Computed values

| Compound | Symmetry | Method | Remark | Result |
|---|---|---|---|---|
| Li2CrV3O8 | C2/c, #15 | r2SCAN+U | - | energy above hull 22 meV/atom; density 4.08 g/cm³ |
| RhSnIrO6 | P4_2nm, #102 | DFT (r2SCAN) | - | states at the Fermi level per eV per atom of its element (Rh 4d) 0.29; states at the Fermi level per eV per atom of its element (Sn 5s) 0.009; states at the Fermi level per eV per atom of its element (Sn 5p) 0.009; states at the Fermi level per eV per atom of its element (Ir 5d) 0.43; states at the Fermi level per eV per atom of its element (O 2p) 0.10 |
| Sr2Cu3O4Br2 | I4/mmm, #139 | hybrid DFT (HSE06) | - | calculated least direct gap 3.51 eV |
| Ag3Au2Ga3 | Cmcm, #63 | DFT (r2SCAN) | - | volume 17.3 Å³/atom |
| Sr2HoMoO6 | P2_1/c, #14 | r2SCAN+U shifted to the HSE06 gap | 4f levels left out | calculated onset above band gap 0.40 eV; onset of direct absorption at 10 per μm 1.86 eV; direct absorption at 589 nm 6.0 per μm; efficiency of an ideal solar cell 0.5 μm thick by direct absorption 14.5 % |
| SrAsS3 | P2_1/c, #14 | r2SCAN+rVV10 | - | quadrupole coupling size (As) 9.96 MHz; highest NQR line (As) 5.41 MHz |
| K4SnSiSe6 | P1, #1 | r2SCAN+rVV10 | - | electron density of states mass 1.3 m_e; effective density of conduction states at 300 K 3.9e+19 per cm³; distance to the next conduction band 0.71 eV; hole mass 4.0 m_e; hole density of states mass 7.2 m_e; effective density of valence states at 300 K 4.8e+20 per cm³ |
| VCoP | P21/m | DFT (r2SCAN) | - | states at the Fermi level per eV per atom of its element (V 3d) 0.20; states at the Fermi level per eV per atom of its element (Co 3d) 0.13; states at the Fermi level per eV per atom of its element (P 3p) 0.019 |
| NaCeTeS | R3m | hybrid DFT (HSE06) | - | calculated least direct gap 2.35 eV |
| Sr2MnCu3Ge4 | P-4m2, #115 | DFT (r2SCAN) | - | shear modulus 42.1 GPa; Young's modulus 106 GPa; Poisson ratio 0.26; density 6.25 g/cm³; hydrostatic bulk modulus 75.1 GPa; universal anisotropy index 0.15 |
| PuCoBC | P4/nmm, #129 | DFT (r2SCAN) | - | unscreened plasma energy of free electrons 2.37 eV; least unscreened plasma energy over polarisations 1.63 eV; lowest plasmon 16.60 eV; sunlight absorbed by an opaque piece 46 %; daylight through a 10 nm film 24 %; width of hyperbolic range 0.00 eV |
| NH4InCl3 | P1 | r2SCAN+rVV10 | - | electrons per atom (filled shells, In 5p) 0.7; band centre from the valence band top (filled shells, In 5p) -3.23 eV; electrons per atom (filled shells, Cl 3p) 5.5; band centre from the valence band top (filled shells, Cl 3p) -2.39 eV |
| Cu2ZrSi | Cmcm, #63 | DFT (r2SCAN) | - | reflectance (450 nm) 48 %; reflectance (550 nm) 52 %; reflectance (633 nm) 54 %; reflectance (650 nm) 55 % |
| Pd6AlTe | P4/mmm, #123 | DFT (r2SCAN) | - | volume 15.6 Å³/atom |
| Nb3TeS | P2_1/m, #11 | DFT (r2SCAN) | - | electrons per atom (filled shells, Nb 4d) 4.3; band centre from the Fermi level (filled shells, Nb 4d) -2.55 eV; electrons per atom (filled shells, Te 5s) 1.7; band centre from the Fermi level (filled shells, Te 5s) -12.77 eV; electrons per atom (filled shells, Te 5p) 4.1; band centre from the Fermi level (filled shells, Te 5p) -4.53 eV |
| CaRh2PdB | P4/mmm, #123 | DFT (r2SCAN) | - | resistivity times mean free path along worst axis 16.5 ×10⁻¹⁶ Ω m²; spin polarisation of current -17 % |
| CeCr2B6 | Immm | DFT (r2SCAN) | - | permittivity at 633 nm (ε1) 0.47; permittivity at 633 nm (ε2) 19 |
| CaMgAsCl | R-3m, #166 | r2SCAN+rVV10 | - | volume 24.3 Å³/atom |
| Ti3Ni2Rh2 | C2/m | DFT (r2SCAN) | - | permittivity at 633 nm (ε1) 5.3; permittivity at 633 nm (ε2) 32 |
| Ni5As | C2/m, #12 | DFT (r2SCAN) | - | magnetisation 0.33 T; spin polarisation at Fermi level -53 % |
| ZnCrVO4 | Imma, #74 | r2SCAN+U | - | magnetic moment 0.14 μB/atom |
| Ta3V3Ir2 | R32 | DFT (r2SCAN) | - | plasma frequency 3.77 eV; rms Fermi velocity 4.51 ×10⁵ m/s; resistivity times mean free path 16.0 ×10⁻¹⁶ Ω m²; lowest plasma frequency 3.75 eV; highest plasma frequency 3.78 eV; resistivity times mean free path along best axis 15.9 ×10⁻¹⁶ Ω m² |
| Mg3Zn2Ga | Cmmm | DFT (r2SCAN) | - | interband ε2 (0.5 eV) 143; interband ε2 (0.75 eV) 61; interband ε2 (1 eV) 50; interband ε2 (1.25 eV) 24; interband ε2 (1.5 eV) 14; interband ε2 (2 eV) 8.5 |
| Mg3VO4 | P2/c | r2SCAN+U | - | field gradient Vzz (V) 0.40 ×10²¹ V/m²; field gradient's asymmetry (V) 0.07; quadrupole coupling size (V) 0.497 MHz; highest NQR line (V) 0.106 MHz |